## amorphous HfO2 with 6.7 OH per nm², reaction O-H* + Hf(MeCp)2Me(OMe) → O-Hf(MeCp)2Me* + MeOH (Hf(MeCp)2Me(OMe) = methoxo(methyl)bis(methylcyclopentadienyl)hafnium) at a full inhibitor layer of ethanol (bound by EtOH + OH* → C2H5O* + H2O; 5.9 per nm²), less one molecule per cell,, 1.19 nm² cell
ωB97M-V//r2SCAN+rVV10 results
remark: not checked against measurements; a spectator ligand has slipped on or left its metal; one patch of a glass that a learned potential made
TS energy relative to separated reactants: 1.81 eV
Ea from the adsorbed state: 2.92 eV
transition-state energy difference between the inhibited and uninhibited surfaces (inhibited − uninhibited, each at its best site): 2.56 eV
reaction energy to the adsorbed products, relative to the separated reactants: 1.74 eV
reaction energy from the separated reactants to the separated products: 2.00 eV

## a-InGaZnO4 (6.9 OH/nm²), reaction O-H* + HfCp(NMe2)3 → O-Hf(NMe2)3* + CpH (HfCp(NMe2)3 = (cyclopentadienyl)tris(dimethylamido)hafnium), 1.16 nm² cell
r2SCAN+rVV10 results
remark: crowded by its periodic images; one patch of a glass that a learned potential made; the slab has a lower form
H–C separation at the saddle point for the bond that forms: 1.37 angstrom
Hf–O separation at the saddle point for the bond that forms: 2.44 angstrom
O–H separation at the saddle point for the bond that breaks: 1.29 angstrom
smallest of the 5 scissile hafnium–carbon bond distances at the transition state: 2.78 angstrom
longest of the 5 scissile Hf–C bond lengths in the TS geometry: 4.08 angstrom
lower bound for the imaginary normal-mode frequency of the first-order saddle point: 1059 1/cm

## pristine W(110), reaction [C6H5N]H* + LaCp3 → [C6H5N]La(C5H5)2* + CpH (LaCp3 = tris(cyclopentadienyl)lanthanum) at a full inhibitor layer of aniline (bound by aniline → C6H6N* + ½ H2; 2.7 per nm²), 1.48 nm² cell, gas at 10 Pa
transition-state theory on rev-vdW-DF2//r2SCAN+rVV10 results
remark: not checked against measurements; with estimated vibrations
lg(r_net / s⁻¹) per site, competing pathways excluded, T = 150 °C: -7.0
lg(r_net / s⁻¹) per site, competing pathways excluded, T = 250 °C: -6.2
lg(r_net / s⁻¹) per site, competing pathways excluded, T = 350 °C: -5.6

## a-Al2O3 (7.2 OH/nm²), reaction [C6H5FN]* + MoCl5 → Cl* + [C6H5FN]MoCl4 at a full inhibitor layer of FC6H4NH2 (bound by FC6H4NH2 + OH* → C6H5NF* + H2O; 3.6 per nm²), 1.11 nm² cell
HSE06-D3(BJ)//r2SCAN+rVV10 results
remark: not checked against measurements; in the adsorbed product the ligand only bridges to the surface; one patch of a glass that a learned potential made; the slab has a lower form
reaction energy to the adsorbed products, relative to the separated reactants: 0.46 eV

## wurtzite CoO(0001) with 5.7 bridging OH per nm² (a model of cobalt's native oxide), reaction Ru(tmm)(CO)3 → Ru(tmm)(CO)2* + CO (Ru(tmm)(CO)3 = tricarbonyl(trimethylenemethane)ruthenium) at a full inhibitor layer of butylphosphonic acid (bound by BuPO3H2 → PC4H10O3* + H*; 2.8 per nm²), less one molecule per cell,, 1.40 nm² cell
rev-vdW-DF2//r2SCAN+rVV10 results
remark: not checked against measurements; a product has no bond to the surface, and might desorb; this method nearly closes the oxide's gap
reaction energy to the adsorbed products, relative to the separated reactants: 0.03 eV

## (2×2)-O/Ru(0001) with 1/4 ML of O at hcp sites, reaction [C6H5N]* + Hf(NMe2)4 → NMe2* + [C6H5N]Hf(NMe2)3 (Hf(NMe2)4 = tetrakis(dimethylamido)hafnium) at a full inhibitor layer of aniline (bound by aniline → C6H6N* + ½ H2; 4.0 per nm²), less one molecule per cell,, 1.76 nm² cell
r2SCAN+rVV10 results
remark: not checked against measurements
reaction energy to the adsorbed products, relative to the separated reactants: 0.65 eV

## model Ru native oxide: disordered RuO2 overlayer on Ru(0001), 3.8 OH per nm², reaction Zr(NMe2)4 → C8H23N4Zr* + H* (by C-H scission; Zr(NMe2)4 = tetrakis(dimethylamido)zirconium), 1.57 nm² cell
rev-vdW-DF2//r2SCAN+rVV10 results
remark: r2SCAN+rVV10 missed its lab check on barriers; its electronic state is in doubt; one patch of a glass that a learned potential made
TS energy relative to separated reactants: -1.55 eV

## pristine (100) surface of TiN, reaction [C7H8N]* + MoCl5 → Cl* + [C7H8N]MoCl4* at a full inhibitor layer of p-toluidine (bound by toluidine → C7H8N* + ½ H2; 5.6 per nm²), less one molecule per cell,, 1.78 nm² cell
optB88-vdW//r2SCAN+rVV10 results
remark: not checked against measurements; in the adsorbed product the ligand only bridges to the surface
reaction energy to the adsorbed products, relative to the separated reactants: -0.61 eV

## methylated amorphous SiO2 (a model of SiOCH), with 2.8 Si-CH3 and 1.4 OH per nm², carrying the product of O-H* + Ru(dmpd)2 → O-Ru(dmpd)* + Hdmpd, H2 adsorbed, 1.45 nm² cell
rev-vdW-DF2//r2SCAN+rVV10 results
remark: not checked against measurements; one patch of a glass that a learned potential made; the precursor's own reaction is doubtful; the slab may have a lower form
adsorption energy for molecular (undissociated) adsorption, negative if favourable: -0.43 eV

## Cu2O(100) with 5.6 bridging OH per nm² (a model of copper's native oxide), carrying the product of O-H* + CoCp2 → O-Co(C5H5)* + CpH, reaction Co(C5H5)* + H2 → CoH* + CpH, 1.43 nm² cell
r2SCAN+rVV10 results
remark: not checked against measurements; its electronic state is in doubt; the precursor's own reaction is doubtful
reaction energy from the separated reactants to the separated products: 1.64 eV
desorption energy E_des of the gas-phase product: 1.48 eV

## hydroxylated wurtzite ZnO(0001), with 5.6 bridging OH per nm², MoO2Cl2 adsorbed on a full inhibitor layer of (dimethylamino)trimethylsilane (bound by SiMe3(NMe2) + H* → SiC3H9* + C2H7N; 2.8 per nm²), 1.44 nm² cell
r2SCAN+rVV10 results
remark: the polar slab has an unscreened field
shortest distance from the molecule's Cl to an inhibitor's H: 3.01 angstrom
precursor Mo height above the top non-hydrogen atom of the undisturbed layer: 3.2 angstrom
sum of the Bader net atomic charges over the adsorbed molecule: -0.01 e

## amorphous Si3N4 with 4.3 NH2 and 4.3 NH per nm², carrying the product of N-H* + MoCp2H2 → N-MoH2(C5H5)* + CpH, H2 adsorbed, 1.16 nm² cell
rev-vdW-DF2//r2SCAN+rVV10 results
remark: not checked against measurements; includes a rearrangement of the surface; one patch of a glass that a learned potential made; the slab has a lower form
adsorption energy for molecular (undissociated) adsorption, negative if favourable: -0.19 eV

## amorphous MoO3 with 4.1 × 10¹⁴ OH/cm² (model of Mo native oxide), reaction Ru(EtCp)2 → C14H17Ru* + H* (by C-H scission; Ru(EtCp)2 = bis(ethylcyclopentadienyl)ruthenium) at a full inhibitor layer of pyridine (bound by pyridine → C5H4N* + H*; 2.0 per nm²), less one molecule per cell,, 1.46 nm² cell, gas at 10 Pa
transition-state theory on r2SCAN+rVV10 results
remark: not checked against measurements; an unconfirmed saddle; its electronic state is in doubt; one patch of a glass that a learned potential made; with estimated vibrations
log10(A / s⁻¹) for the reaction from the adsorbed state at 250 °C: 13.6
log10(k/s⁻¹) from the adsorbed state at 250 °C: -7.5

## Si0.5Ge0.5(100), with OH on each dimer's Si and H on its Ge, on alternate sides of the row, reaction HfCl4 → HfCl3* + Cl* (opening one of the surface's Si-Si bonds), 1.22 nm² cell, gas at 10 Pa
transition-state theory on rev-vdW-DF2//r2SCAN+rVV10 results
remark: this method missed its lab check on sticking probabilities; a lower path may exist; one random arrangement of the alloy; with estimated vibrations
log10(k/s⁻¹) from the adsorbed state at 250 °C: -11.1

## a-TiO2 (4.1 OH/nm²), reaction O-H* + TiCl4 → O-TiCl3* + HCl at a full inhibitor layer of acetylacetone (enol) (bound by Hacac + OH* → C5H7O2* + H2O; 2.0 per nm²), 1.46 nm² cell, gas at 10 Pa
transition-state theory on optB88-vdW//r2SCAN+rVV10 results
remark: not checked against measurements; from a constrained structure, not a true saddle; one patch of a glass that a learned potential made; the products lie above the transition state; with estimated vibrations
lg(r_net / s⁻¹) per site, competing pathways excluded, T = 150 °C: 4.3
lg(r_net / s⁻¹) per site, competing pathways excluded, T = 250 °C: 4.2
lg(r_net / s⁻¹) per site, competing pathways excluded, T = 350 °C: 4.2

## pristine Cu(110), HfCl4 adsorbed on a full inhibitor layer of aniline (bound by aniline → C6H6N* + ½ H2; 3.7 per nm²), 1.08 nm² cell
r2SCAN+rVV10 results
remark: not checked against measurements
adsorption energy for molecular (undissociated) adsorption, negative if favourable: -0.69 eV

## amorphous Ta2O5 with 4.7 OH per nm², carrying the product of O-H* + RuCp2 → O-Ru(C5H5)* + CpH, H2 adsorbed, 1.27 nm² cell
r2SCAN+rVV10 results
remark: a bond of the adsorbed molecule is much longer than in the gas; one patch of a glass that a learned potential made; the reference surface relaxed to a lower form; the slab has a lower form
change in the cell's dipole moment on adsorption (positive if its positive end points outward): 0.07 e Å
zero-point energy correction to the adsorption energy: 0.14 eV
adsorption entropy ΔS_ads at 250 °C and 1 bar, harmonic approximation: -124 J/(mol K)